DFT results

crystal	case	functional	remark	result
isolated Xe⁰–Bi⁰ atom pair	μ < 0 if Bi is δ−, lowest-energy electronic solution found	scalar-relativistic r²SCAN	-	dipole at 2.6 Å internuclear separation -2.84 D; dipole at 2.8 Å internuclear separation -1.93 D; dipole at 3 Å internuclear separation -1.52 D; dipole at 3.25 Å internuclear separation -1.06 D; dipole at 3.5 Å internuclear separation -0.71 D; dipole at 3.75 Å internuclear separation -0.45 D
gas-phase dissociative electron attachment e⁻ + ZnMe(OH) → Zn(OH)⁻ + CH3	-	CCSD(T)//ωB97X-D3(BJ)	not checked against measurements	minimum energy thermochemically required for the reaction at 0 K 1.76 eV
gas-phase protolysis Cu(iPr-amd) + CH3OH → Cu(CH3O) + HiPr-amd	HiPr-amd: N,N'-diisopropylacetamidine, iPr-amd: N,N'-diisopropylacetamidinate	ωB97X-D3(BJ)	-	first reactant's reacting Cu–N bond length 2.02 Å; Cu–N Mayer bond order in the first reactant (reacting bond) 0.97; Hirshfeld charge q_Cu in reactant 1 0.36 e; R_H–O (reacting bond in reactant 2) 0.96 Å; Mayer bond order of the reacting H-O bond in the second reactant 0.98
gas-phase dissociative electron attachment e⁻ + ZnEt(NHMe) → ZnEt⁻ + NHMe	-	PBE0-D3(BJ)//ωB97X-D3(BJ)	not checked against measurements	minimum energy thermochemically required for the reaction at 0 K 2.31 eV